{"formula": "BiSbTe₃", "case": "freestanding sheet", "xc": "PBE+D3", "remark": "doubtful", "ionization energy [eV]": 5.16}
{"formula": "PtSSe", "case": "freestanding sheet, 180°-twisted bilayer, Se-on-Se stacking", "xc": "LDA", "remark": "doubtful", "ionization energy [eV]": 6.04}
{"formula": "MoSTe", "case": "sheet", "xc": "r2SCAN+rVV10", "remark": "doubtful", "ionization energy [eV]": 4.62}
{"formula": "WSe₂", "case": "freestanding sheet, 2L, θ = 180°, Se-over-hollow registry", "xc": "PBE", "ionization energy [eV]": 5.01}
{"formula": "WSeTe", "case": "sheet, two layers, parallel, Te over Se", "xc": "optB88-vdW", "remark": "doubtful", "ionization energy [eV]": 5.56}
{"formula": "MoTe₂", "case": "freestanding sheet, bilayer, 0° twist, Te at the hollow site", "xc": "optB88-vdW", "remark": "doubtful", "ionization energy [eV]": 5.05}
{"formula": "Bi₂SeTe₂", "case": "freestanding sheet, 180°-twisted bilayer, Te-on-Se stacking", "xc": "HSEsol", "remark": "doubtful", "ionization energy [eV]": 6.19}
{"formula": "BiSbSe₂Te", "case": "freestanding sheet", "xc": "r2SCAN+D3(BJ)", "ionization energy [eV]": 5.75}
{"formula": "InGaSSe", "case": "freestanding sheet", "xc": "PBE+D3(BJ)", "remark": "doubtful", "ionization energy [eV]": 5.89}
{"formula": "InGaSe₂", "case": "freestanding sheet, parallel bilayer, Se-on-Ga stacking", "xc": "PBE+D3", "remark": "doubtful", "ionization energy [eV]": 5.36}
{"formula": "GeBi2Te4", "case": "sheet", "xc": "LDA", "remark": "doubtful", "ionization energy [eV]": 4.81}
{"formula": "BiSbSe3", "case": "sheet, two layers, parallel, Se over Sb", "xc": "vdW-DF-C09", "remark": "doubtful", "ionization energy [eV]": 5.43}
{"formula": "SbNbC₂", "case": "freestanding sheet", "xc": "PBE+D3(BJ)", "remark": "doubtful", "ionization energy [eV]": 5.81}
{"formula": "SnBiSbTe4", "case": "sheet", "xc": "PBEsol", "ionization energy [eV]": 5.02}
{"formula": "WSSe", "case": "freestanding sheet", "xc": "HSE06@PBE", "remark": "doubtful", "ionization energy [eV]": 6.01}
{"formula": "BiSbSeTe2", "case": "sheet, two layers, parallel, Te over Se", "xc": "HSE03", "remark": "doubtful", "ionization energy [eV]": 5.16}